Crystal	Symmetry	Theory	Result
YScPd4Al2	P-6m2	r²SCAN	nearest neighbours (Pd–Al) 2.58 Å; nearest neighbours (Sc–Pd) 2.86 Å; nearest neighbours (Y–Pd) 2.95 Å
K2SrGaBr5	Cmc21	r2SCAN+rVV10	nearest neighbours (Ga–Br) 2.88 Å; nearest neighbours (Sr–Br) 2.97 Å; nearest neighbours (K–Br) 3.22 Å
Ag2OF	Imma	r²SCAN	nearest neighbours (Ag–O) 2.14 Å; nearest neighbours (Ag–F) 2.16 Å
V4Al5	I4/mmm	r²SCAN	nearest neighbours (Al–Al) 2.67 Å; nearest neighbours (V–Al) 2.67 Å
Mg2Rh6N	Fm-3m	r²SCAN	nearest neighbours (Rh–N) 2.02 Å; nearest neighbours (Mg–Rh) 2.78 Å
barium bismuth oxide	R3	r²SCAN	nearest neighbours (Bi–O) 2.13 Å; nearest neighbours (Ba–O) 2.54 Å
Y4Ag3Sn	I4/mmm	r²SCAN	nearest neighbours (Y–Ag) 3.09 Å; nearest neighbours (Y–Sn) 3.21 Å
Mg4In2Ga	Cmcm	r²SCAN	nearest neighbours (Mg–Ga) 2.84 Å; nearest neighbours (Mg–In) 2.91 Å
Hf2ZrTaCo8	R3m	r²SCAN	nearest neighbours (Co–Co) 2.42 Å; nearest neighbours (Zr–Co) 2.80 Å; nearest neighbours (Ta–Co) 2.81 Å; nearest neighbours (Hf–Co) 2.83 Å
Cu10Mn2Fe3Sn5S20	I222	r²SCAN	nearest neighbours (Cu–S) 2.30 Å; nearest neighbours (Fe–S) 2.32 Å; nearest neighbours (Mn–S) 2.41 Å; nearest neighbours (Sn–S) 2.44 Å
Li2AgAlF6	R3	r²SCAN	nearest neighbours (Al–F) 1.80 Å; nearest neighbours (Li–F) 1.86 Å; nearest neighbours (Ag–F) 2.34 Å
Cs2RbSr2Cl7	I4/mmm	r2SCAN+rVV10	nearest neighbours (Sr–Cl) 2.80 Å; nearest neighbours (Cs–Cl) 3.36 Å; nearest neighbours (Rb–Cl) 3.86 Å
TlNpGeSe3	P21/m	r2SCAN+rVV10	nearest neighbours (Ge–Se) 2.50 Å; nearest neighbours (Np–Se) 2.89 Å; nearest neighbours (Tl–Se) 3.14 Å
Sr2Ca6Au	Fm-3m	r²SCAN	nearest neighbours (Ca–Au) 2.92 Å; nearest neighbours (Sr–Ca) 4.09 Å
LiCo(CO3)2	R-3	r2SCAN+U	nearest neighbours (C–O) 1.28 Å; nearest neighbours (Co–O) 1.92 Å; nearest neighbours (Li–O) 2.13 Å
Ba4Te2I3	P-3m1	r2SCAN+rVV10	nearest neighbours (Ba–I) 3.42 Å; nearest neighbours (Ba–Te) 3.44 Å